Simulation summary

Crystal; Case; Functional; Remark; Result
clean (110)-oriented RuAl surface; "Cl atom (in ClGa; bonded to Ga) of reacted GaCl3 (split into ClGa (on Ru) and 2 × Cl (on Al and Ru)), adsorption density 1.00 nm⁻²"; r2SCAN on r2SCAN+rVV10 geometries; other products may be lower; initial-state Bader charge of Cl (no core hole) -0.55 e
F/a-SiO2 at 4.1 F atoms nm⁻²; "Cl atom (bonded to Hf; one of 4 alike) of intact adsorbed HfCl4, adsorption density 0.69 nm⁻²"; r2SCAN on r2SCAN+rVV10 geometries; "one small patch, and a learned potential made the glass; the surface is metastable, as it has a lower form"; "initial-state Bader charge of Cl (no core hole) -0.57 e; Bader atomic charge q(Cl) in the core-hole final state, hole charge counted 0.12 e; gain in QTAIM electron population of the adsorbate due to the core hole (exaggerates the charge transfer) 0.05; spread of the Cl 2p3/2 initial-state shifts across like atoms (highest minus lowest) 0.16 eV"
NH2/H-terminated Si(100)-(2×1) (one of each per dimer, all NH2 on the same side of the dimer row); "Cl atom (in Cl2MoO; bonded to Mo; one of 2 alike) of reacted MoO2Cl2 (split into Cl2MoO (on N) and O (on Si)), adsorption density 0.85 nm⁻²"; r2SCAN on r2SCAN+rVV10 geometries; other products may be lower; "initial-state Bader charge of Cl (no core hole) -0.63 e; Bader atomic charge q(Cl) in the core-hole final state, hole charge counted 0.05 e; gain in QTAIM electron population of the adsorbate due to the core hole (exaggerates the charge transfer) 0.29; spread of the Cl 2p3/2 initial-state shifts across like atoms (highest minus lowest) 0.30 eV"
amorphous Si3N4 with 4.3 NH2 and 4.3 NH per nm²; "Cl atom (no bond to the surface; accepting 3 H bonds from N) of reacted HCl (split into Cl (with no bond to the surface) and H (on N)), coverage 0.86 per nm²"; r2SCAN on r2SCAN+rVV10 geometries; "one small patch, and a learned potential made the glass; the surface is metastable, as it has a lower form; other products may be lower"; "initial-state Bader charge of Cl (no core hole) -0.80 e; Bader atomic charge q(Cl) in the core-hole final state, hole charge counted 0.02 e; gain in QTAIM electron population of the adsorbate due to the core hole (exaggerates the charge transfer) 0.18"
O-covered Mo(110) (0.50 ML, threefold sites, 2×1); "Cl atom (bonded to Ta, and to 2 Mo of the surface; one of 2 alike) of intact adsorbed TaCl5, adsorption density 0.89 nm⁻²"; r2SCAN on r2SCAN+rVV10 geometries; at best metastable, as a reacted form is lower; "initial-state Bader charge of Cl (no core hole) -0.61 e; Bader atomic charge q(Cl) in the core-hole final state, hole charge counted -0.05 e; gain in QTAIM electron population of the adsorbate due to the core hole (exaggerates the charge transfer) 0.63; spread of the Cl 2p3/2 initial-state shifts across like atoms (highest minus lowest) 0.22 eV"
clean NiSi(010) slab (Miller indices referred to the Pnma cell with b shortest); Cl atom (bonded to Mo, and to Ni of the surface) of intact adsorbed MoOCl4, adsorption density 0.89 nm⁻²; r2SCAN on r2SCAN+rVV10 geometries; "the thin slab distorts; the surface is metastable, as it has a lower form; at best metastable, as a reacted form is lower"; "initial-state Bader charge of Cl (no core hole) -0.51 e; Bader atomic charge q(Cl) in the core-hole final state, hole charge counted -0.01 e; gain in QTAIM electron population of the adsorbate due to the core hole (exaggerates the charge transfer) 0.73"
gaseous indium trichloride (InCl3); "Cl atom (bonded to In; one of 3 alike), isolated gas-phase molecule"; r2SCAN on r2SCAN+rVV10 geometries; -; "initial-state Bader charge of Cl (no core hole) -0.53 e; Bader atomic charge q(Cl) in the core-hole final state, hole charge counted 0.15 e"
hydroxylated monoclinic HfO2(-111), with 2.3 terminal OH and 2.3 bridging OH per nm²; "Cl atom (bonded to Si; one of 3 alike) of intact adsorbed Si2Cl6, coverage 0.76 per nm²"; r2SCAN on r2SCAN+rVV10 geometries; "partly dissociated, with a bond stretched by over 18%; at best metastable, as a reacted form is lower"; "initial-state Bader charge of Cl (no core hole) -0.73 e; Bader atomic charge q(Cl) in the core-hole final state, hole charge counted 0.02 e; gain in QTAIM electron population of the adsorbate due to the core hole (exaggerates the charge transfer) 0.15; spread of the Cl 2p3/2 initial-state shifts across like atoms (highest minus lowest) 0.20 eV"
bare (111)-oriented iridium surface; "Cl atom (in Cl2Si; bonded to Si, and to Ir of the surface) of reacted SiHCl3 (split into Cl2Si (on Ir), H (on Ir) and Cl (on Ir)), adsorption density 0.98 nm⁻²"; r2SCAN on r2SCAN+rVV10 geometries; other products may be lower; "initial-state Bader charge of Cl (no core hole) -0.66 e; Bader atomic charge q(Cl) in the core-hole final state, hole charge counted -0.07 e; gain in QTAIM electron population of the adsorbate due to the core hole (exaggerates the charge transfer) 0.72"
bare Ru(0001); Cl atom (bonded to 3 Ru of the surface) of reacted HCl (split into Cl (on Ru) and H (on Ru)), coverage 0.99 per nm²; r2SCAN on r2SCAN+rVV10 geometries; other products may be lower; "initial-state Bader charge of Cl (no core hole) -0.47 e; Bader atomic charge q(Cl) in the core-hole final state, hole charge counted -0.03 e; gain in QTAIM electron population of the adsorbate due to the core hole (exaggerates the charge transfer) 0.56"
bare (111)-oriented rhodium surface; Cl atom (bonded to 3 Rh of the surface) of the adsorbed product of the step AlCl3 → AlCl2* + Cl*, adsorption density 1.01 nm⁻²; r2SCAN on r2SCAN+rVV10 geometries; the product may have lower forms; "initial-state Bader charge of Cl (no core hole) -0.39 e; Bader atomic charge q(Cl) in the core-hole final state, hole charge counted 0.00 e; gain in QTAIM electron population of the adsorbate due to the core hole (exaggerates the charge transfer) 0.65"
bare (110)-oriented tungsten surface; Cl atom (bonded to 3 W of the surface) of the adsorbed product of the step SiH2Cl2 → SiH2Cl* + Cl*, adsorption density 0.88 nm⁻²; r2SCAN on r2SCAN+rVV10 geometries; the product may have lower forms; "initial-state Bader charge of Cl (no core hole) -0.63 e; Bader atomic charge q(Cl) in the core-hole final state, hole charge counted -0.12 e; gain in QTAIM electron population of the adsorbate due to the core hole (exaggerates the charge transfer) 0.52"